Calculated properties

Crystal & Space group & System & Functional & Electron affinity [eV] \\
\hline
Sr6HfO8 & Fm-3m & (210) surface, ending in Sr2O2 (out of Sr4O2) over O, from the bulk band edges & r2SCAN & 0.56 \\